First-principles data

PBEsol+D3(BJ) gives lead on the arsenic site (Pb_{As}) in a sheet of AsP (1 in 16) (remark: doubtful: it includes the strain energy of another functional's geometry) a substitution energy of 1.1 eV.

rVV10 predicts that a two-dimensional (2D) nanosheet of GeSbTe3 (R3m, No. 160) (1 layer) (remark: doubtful) has a density of states within about 0.2 eV of the Fermi level of 0.601 states/eV per atom.

MACE-MPA-0+D3(BJ) (machine-learned potential) gives a neutral S vacancy in Janus SnSSe (P3m1) (27-atom cell, from the pure elements) a formation energy of 1.8 eV.

PET-MAD-S 1.6 (machine-learned potential) gives Al2Pd8Sb(100) surface (C2/m, No. 12) (13.2 Å film) a surface energy of 1.7 J/m2.

r²SCAN+rVV10 predicts that the (110) surface of ZrWO4 (I41/amd) (5.2 Å film) has a surface energy of 1.6 J/m2.

BEEF-vdW gives a neutral Se-on-Ag antisite in NaAg3ZrSe4 (P-43m) (36-atom cell) a calculated widest gap near the Fermi level of 1.125 eV and a calculated gap between filled and empty levels of 0.071 eV.

HSE06+D3(BJ) gives a neutral tellurium-on-selenium antisite defect (Te_{Se}) (next to 6 Sb) in ScSbSeTe2 (C2/m, No. 12) (30-atom cell) a density of states within about 0.4 eV of the Fermi level of 0.133 states/eV per atom.

MGGAC predicts that a neutral interstitial carbon atom (C_{i}) in PtMo12Si3 (Pmmm, No. 47) (32-atom cell) has a density of states within about 0.4 eV of the Fermi level of 0.487 states/eV per atom.

r²SCAN+SOC gives ZnRhLi (Pm, No. 6) a density of states within about 0.4 eV of the Fermi level of 0.538 states/eV per atom.

HSE06 gives F substituting for C (2-fold site) in Mg2C3 (P21/c) (1 in 18) a lattice constant a of 5.311 Å, a lattice constant b of 6.428 Å, a lattice constant c of 3.686 Å, a mean distance from the doped site to its 2 nearest neighbours of 1.699 Å and a change in volume per atom of 0.545 %.

PBEsol+DMFT gives FeCuSb (R3m, No. 160) a largest lasting moment of a d shell in the paramagnet of 2.520 μB and a largest instantaneous moment of a d shell of 2.716 μB.

r2SCAN predicts that the (010) surface of CrRh2 (Cmcm) (20.5 Å film) has a surface energy of 3.0 J/m2.

LDA gives Ag2LaSi2(100) surface (I4/mmm, No. 139) (6.4 Å film) a surface energy of 1.6 J/m2.

r2SCAN predicts that a neutral magnesium monovacancy (V_{Mg}) in In8NiMg2 (P4/mmm, No. 123) (33-atom cell) has a density of states within about 0.4 eV of the Fermi level of 0.392 states/eV per atom.

LDA gives the (100) surface of CsPbBr3 (Cmcm) (4.5 Å film) an electron affinity of 3.2 eV.

HSE12 gives SrO2 (Cmcm) a calculated band gap of 5.0 eV.

HISS gives Cu5Ag(100) surface (Cmmm, No. 65) (10.9 Å film) a calculated band gap of 0.0 eV.

r2SCAN gives a (110) film of Ti2TaMo3 (about 9 Å thick, with Zr for the outermost Ti) a density of states within about 0.2 eV of the Fermi level of 0.921 states/eV per atom.

r2SCAN gives a neutral molybdenum monovacancy (V_{Mo}) in CoRh2Mo (I4/mmm, No. 139) (32-atom cell) a mean outward shift of the defect site's first shell of neighbours of -0.005 Å and a largest shift of a host atom of 0.027 Å.

r2SCAN predicts that a neutral manganese-on-hafnium antisite defect (Mn_{Hf}) in Pd9MnHf2 (P4/mmm, No. 123) (24-atom cell) has a density of states within about 0.4 eV of the Fermi level of 0.619 states/eV per atom, a spin polarisation near the Fermi level of 0.72 %, a net spin moment of the cell of 13.67 μB and a largest spin moment on one atom of 4.343 μB.

r2SCAN predicts that Y6C2N(010) surface (C2/m, No. 12) (7.1 Å film) has a surface energy of 1.4 J/m2.

r2SCAN gives bromine on the sulfur site (Br_{S}) in tolovkite (IrSbS) (1 in 8) a lattice constant a of 6.117 Å, a mean distance from the doped site to its 4 nearest neighbours of 2.624 Å and a change in volume per atom of 2.181 %.

BEEF-vdW gives NiPt7Sn8 (P-3m1) (remark: doubtful) a density of states within about 0.4 eV of the Fermi level of 0.361 states/eV per atom.

PET-OMAD-S (machine-learned potential) predicts that Nb3Ta5 (P4/mmm, No. 123) (remark: without LO-TO splitting) has a highest zone-center phonon of 192 cm-1.

r2SCAN predicts that Al2Ga2P3As(11-20) surface (P3m1, No. 156) (5.8 Å film) has a surface energy of 0.9 J/m2.

r2SCAN gives arsenic on the silicon site (As_{Si}) in Ga3Pt4Y2Si (P-4m2, No. 115) (1 in 4) a lattice constant a of 4.157 Å, a lattice constant c of 10.46 Å, a mean distance from the doped site to its 4 nearest neighbours of 2.535 Å and a change in volume per atom of 0.478 %.

TASK predicts that CuNiYLa(010) surface (Amm2, No. 38) (7.5 Å film) has a calculated band gap of 0.0 eV.

vdW-DF-C09 gives a neutral La vacancy (site 1 of 7) in La13Zn2 (P-1) (30-atom cell, La-rich) (remark: doubtful: it includes the strain energy of another functional's geometry) a formation energy of 1.9 eV.

HSE06 predicts that Pd5Fe3 (P4/mmm, No. 123) has a magnetic moment of 1.4 μB/atom.

LDA gives Sn2CdZnSb4 (I-4, No. 82) a formation energy of 0.0 eV/atom.

PBEsol gives PtSr2H6(110) surface (Cmce, No. 64) (10.2 Å film) an ionization potential of 3.7 eV.

PBEsol predicts that AlMoHf6(100) surface (I4/mmm, No. 139) (6.8 Å film) has a surface energy of 1.9 J/m2.